Simulation summary

r2SCAN+U fit to orders, Monte Carlo gives NiO3Tc [R3c] a Néel point from a spin-model fit to magnetic orders of 393 K.
r2SCAN+U fit to orders, Monte Carlo gives HLaNiO3 [Pmc21] (transition: Néel) a Néel point from a spin-model fit to magnetic orders of 173 K.
r2SCAN+U fit to orders, Monte Carlo gives FeLiNiO3 [C2/m] a Néel point from a spin-model fit to magnetic orders of 468 K.
r2SCAN fit to orders, Monte Carlo predicts that AlS4V2 [I41md] (transition: Néel) has a Néel point from a spin-model fit to magnetic orders of 219 K.
r2SCAN fit to orders, Monte Carlo predicts that CsCo2O(BO3) [P-62c] (transition: Néel) has a Néel point from a spin-model fit to magnetic orders of 25 K.
r2SCAN+U fit to orders, Monte Carlo predicts that CoO3V [P-1] (transition: Néel) has a Néel point from a spin-model fit to magnetic orders of 112 K. Measurements on it find a Néel temperature of 142 K (triclinic distorted ilmenite).
r2SCAN fit to orders, Monte Carlo predicts that Tl2HgPdF6 [Fm-3m] (transition: Néel) has a Néel point from a spin-model fit to magnetic orders of 71 K.
r2SCAN fit to orders, Monte Carlo predicts that FeSSe3Zn3 [Pmm2] (transition: Néel) has a Néel point from a spin-model fit to magnetic orders of 256 K.
r2SCAN+U fit to orders, Monte Carlo predicts that CoMoO5P [C2/c] (transition: Néel) has a Néel point from a spin-model fit to magnetic orders of 132 K.
r2SCAN+U fit to orders, Monte Carlo predicts that AlFeO8Sb2 [P2/m] (transition: Néel) has a Néel point from a spin-model fit to magnetic orders of 28 K.
r2SCAN+rVV10 fit to orders, Monte Carlo gives Co2PdS3 [P42/mmc] a Néel point from a spin-model fit to magnetic orders of 287 K.
r2SCAN+U+rVV10 fit to orders, Monte Carlo predicts that Cl3KMn [I4/mcm] has a Néel point from a spin-model fit to magnetic orders of 96 K. When Cl3KMn (phase not stated) is measured, the Néel temperature is 100 K (magnetic resonance).